DFT results

## one Mn atom adsorbed on the Au(111) slab with an applied equibiaxial tensile strain of 1.5%
transition-state theory on PBEsol with r2SCAN+rVV10's prefactor results
remark: not checked against measurements; the prefactor is assumed, and may be tenfold off
rate per path of exchange with a surface atom (25 °C): 210 s⁻¹
rate per path of exchange with a surface atom (100 °C): 23000 s⁻¹
rate per path of exchange with a surface atom (250 °C): 4.7e+06 s⁻¹
rate per path of exchange with a surface atom (400 °C): 9e+07 s⁻¹

## single Ru adatom on the Cu(100) surface whose outermost layer is one-quarter Co
transition-state theory on r2SCAN+rVV10 with PBEsol's prefactor results
remark: not checked against measurements; the added element's arrangement is assumed; the prefactor is assumed, and may be tenfold off
rate per path of exchange with a surface atom (25 °C): 0.11 s⁻¹
rate per path of exchange with a surface atom (100 °C): 59 s⁻¹
rate per path of exchange with a surface atom (250 °C): 77000 s⁻¹
rate per path of exchange with a surface atom (400 °C): 4.1e+06 s⁻¹

## a single Cu adatom on Al(111) with Si in a quarter of its top layer
transition-state theory on RPBE with r2SCAN+rVV10's prefactor results
remark: not checked against measurements; the adatom is metastable, as it's lower once it enters or rearranges the surface; it's partly embedded in the top layer; the added element's arrangement is assumed; the prefactor is assumed, and may be tenfold off
rate per path of exchange with a surface atom (25 °C): 1.4e+11 s⁻¹